First-principles data

formula & case & functional & remark & result \\
\hline
hydroxylated alpha-phase Al₂O₃ (0001) with 15.3 × 10¹⁴ bridging OH groups per cm² & C atom (in a molecule with no bond to the surface; bonded to 3 H and Si; one of 3 alike) of intact adsorbed SiMe3(NEt2), coverage 0.73 per nm² & r2SCAN ΔSCF on r2SCAN+rVV10 geometries & not checked against measurements & core-level C 1s binding-energy shift (relative to C bonded to 3 H and Si in gaseous SiMe3(NEt2)) -0.60 eV; initial-state part of the C 1s shift (relative to C bonded to 3 H and Si in gaseous SiMe3(NEt2)) 0.06 eV; final-state (screening) part of the C 1s shift (relative to C bonded to 3 H and Si in gaseous SiMe3(NEt2)) -0.66 eV \\
near-interface O vacancy complexed with 2 H atoms at Al₂O₃/GaN(0001) & 0.8 Å into the amorphous Al2O3 from interface 1, the Ga face, (0001), of GaN against Al2O3 & HSE06 hybrid DFT & one site in one model & integrated spin density in charge state +2 0.00 μ_B \\
reaction of SiHCl(NH₂)₂ with NH₃ to form SiH(NH₂)₃ and HCl in the gas phase & - & transition-state theory with Eckart tunneling on ωB97M-V//ωB97X-D3(BJ) & this method missed its lab check on rates & log₁₀ of the rate coefficient in cm³ molecule⁻¹ s⁻¹ at 100 °C in the high-pressure limit -17.9; log₁₀ of the rate coefficient in cm³ molecule⁻¹ s⁻¹ at 200 °C in the high-pressure limit -17.2; log₁₀ of the rate coefficient in cm³ molecule⁻¹ s⁻¹ at 300 °C in the high-pressure limit -16.7; log₁₀ of the rate coefficient in cm³ molecule⁻¹ s⁻¹ at 400 °C in the high-pressure limit -16.4 \\
amorphous InGaZnO4 (cooled at 3 K/ps) & O atom (bonded to 1 In, 1 Ga and 1 Zn; 3.62 Å from the defect) at interstitial H (charge +1; as a hydroxyl; nearest metals Zn at 2.3 Å, Zn at 2.4 Å, Zn at 2.5 Å, Ga at 2.6 Å and In at 2.9 Å) & r2SCAN meta-GGA & such values missed their lab check; a learned potential made the glass; includes a lasting rearrangement of the glass & C_Q(¹⁷O) 2.90 MHz; EFG asymmetry parameter η 0.11 \\
CH₃CH₂OH* → CH₃CHOH* + H* on Mo(110) precovered with 5.3 I/nm² & 1.12 nm² cell & harmonic transition-state theory on r2SCAN+rVV10//rev-vdW-DF2 & the same calculation in rev-vdW-DF2 missed its lab check on clean surfaces' barriers; the barrier may be too high, as the path starts above the reactants' lowest state & base-10 logarithm of the reaction probability per incident gas molecule at 300 °C, if not blocked by the layer -4.5 \\
H₂ on the Al-terminated (10-11) surface of Ni₂Al₃ & - & rev-vdW-DF2 & this method missed its lab check on binding energies & harmonic Gibbs free energy of adsorption at 10 Pa and 200 °C 0.63 eV; harmonic Gibbs free energy of adsorption at 10 Pa and 300 °C 0.76 eV; harmonic Gibbs free energy of adsorption at 10 Pa and 400 °C 0.89 eV \\
short-circuited TiN(111)/Al₀.₆₇Sc₀.₃₃N(0001)/TiN(111) capacitor with a wurtzite film and Ti-terminated electrodes & 8 cation planes thick, ordered alloy with zigzag chains of the rarer cation, rock-salt TiN strained to fit the film, abrupt single-domain model, with Sc in place of all the outermost cations at its top interface, polarized away from the top interface & PBEsol on r2SCAN+rVV10 geometries & not checked against measurements; the electrode is strained by up to 5.6%; carriers spilled into the film in r2SCAN+rVV10, so barriers and fields reflect a pinned band edge, not the interface & ΔΦ_Bn (top interface, vs. stoichiometric interface) -1.15 eV \\
GeO2 on Ge(001) & O atom (bonded to 1 H at 0.98 Å and 2 Ge at 1.89 to 2.04 Å; bonded to the added H; 0.5 Å into the amorphous GeO2 from the interface) at interstitial H (charge +1; 0.1 Å into the amorphous GeO2 from the interface) in a stack & HSE06 ΔSCF & atoms' shifts narrowly missed their lab check; one small model of the interface & O 1s CLS vs. the same atom with the defect absent 2.46 eV \\